First-principles data

compound & symmetry & case & theory & remark & result \\
\hline
HfZrO$_4$ (HZO) & #7 & Ge$_\text{Hf}$ defect, polar orthorhombic phase, Hf and Zr in alternate (001) planes, charge -1, spin 1/2, about C1 symmetry, nucleus: Hf with 7 O at 2.07 to 2.26 Å, 3.49 Å from the atom with the most spin & DD-PBE0 on HSE06 geometries & this charge is never the stable one; the isotropic part lacks core polarization & ¹⁷⁷Hf isotropic hyperfine parameter a$_{iso}$ 7.64 MHz; ¹⁷⁷Hf anisotropic hyperfine parameter b (A∥ = a + 2b) 0.96 MHz \\
polar orthorhombic (Pca21) ZrO2 with Ce on 12.5% of the cation sites, with the dopants clustered on neighbouring sites & - & stress-free, Zr28Ce4O64 cell, single domain, axis 1 the long one and 3 along the polarization as counted from fluorite & DFT-r2SCAN & not checked against measurements & C44 79 GPa; C55 72 GPa; C66 105 GPa \\